First-principles data

Compound & Symmetry & Functional & Result & experiment \\
\hline
Pd2Ag2Zn & I4/mmm & r2SCAN & bulk modulus B 134 GPa & - \\
Mg2NbIr2 & Cmmm & r2SCAN & avg. Bader charge (Mg) 1.30 e; avg. Bader charge (Nb) 1.45 e; avg. Bader charge (Ir) -2.02 e & - \\
NiCu12Au3 & P4/mmm & r2SCAN & Ni-3d N(EF) per eV per Ni atom 0.46; Cu-3d N(EF) per eV per Cu atom 0.076; Au-5d N(EF) per eV per Au atom 0.058 & - \\
Cs4MnBr6 & R-3c & r2SCAN+U+rVV10 & cell volume per atom 39.4 A^3/atom & - \\
ordered ZnI0.5Cl1.5 & Pmm2 & r2SCAN+rVV10 & ΔEf -1.20 eV atom⁻¹ & - \\
LuCo5P3 & Pnma & r2SCAN & principal EFG component Vzz at the Lu site -4.08 ×10²¹ V/m²; asymmetry parameter of the electric field gradient at Lu 0.89; magnitude of CQ(Lu) 344 MHz; position of the highest-frequency peak in the lutetium NQR spectrum 67.4 MHz & - \\
palladium(II) fluorosulfate & P-3 & r2SCAN+rVV10 shifted to the HSE06 gap & ordinary refractive index at 589 nm 1.69; nc(589 nm) 1.60 & - \\
Ti6SnBi2 & P-62m & r2SCAN & avg. Bader charge (Ti) 0.95 e; avg. Bader charge (Sn) -2.17 e; avg. Bader charge (Bi) -1.77 e & - \\
CeRu4Sb12 & Im-3 & r2SCAN & asymmetry parameter of the electric field gradient at Sb 0.40; magnitude of CQ(Sb) 249 MHz; position of the highest-frequency peak in the antimony NQR spectrum 72.6 MHz & - \\
C15H18ClNO2 & P-1 & r2SCAN+rVV10 & energy offset between the first and second valence bands 0.00 eV & - \\
C6H3O2NCl2 & P-1 & r2SCAN+rVV10 & average Bader volume of C 9.7 Å^3; average Bader volume of H 5.8 Å^3; average Bader volume of O 15.8 Å^3; average Bader volume of N 6.8 Å^3; average Bader volume of Cl 28.9 Å^3 & - \\
silver indium telluride & Pna2_1 & HSE06 & calculated electronic band gap 1.07 eV & AgInTe2 (chalcopyrite, I-42d): band gap 0.95 eV \\
Ba2PdZn7 & P-4m2 & r2SCAN & principal EFG component Vzz at the Ba site -2.79 ×10²¹ V/m²; asymmetry parameter of the electric field gradient at Ba 0.02; magnitude of CQ(Ba) 15.9 MHz; position of the highest-frequency peak in the barium NQR spectrum 7.96 MHz; principal EFG component Vzz at the Pd site 4.71 ×10²¹ V/m²; asymmetry parameter of the electric field gradient at Pd 0.00 & - \\
K3Cu3Ta2S8 & C2/c & r2SCAN+rVV10 & C44 6.6 GPa; C55 6.3 GPa; C66 11.8 GPa; C15 -4.8 GPa; C25 -4.5 GPa; C35 -3.3 GPa & - \\
La5Cu4GaAl15 & I4mm & r2SCAN & interband ε2 at 3 eV 18; interband ε2 at 5 eV 8.5 & - \\
Pd2AuSn4 & R-3m & r2SCAN & ħω_p (intraband, unscreened) 6.17 eV; lowest principal unscreened plasma frequency 5.20 eV; lowest plasmon energy 13.23 eV; plasmonic figure of merit −ε′/ε″ at 633 nm 0.17; αs (opaque sample) 30 %; daylight transmission at 10 nm thickness 16 % & - \\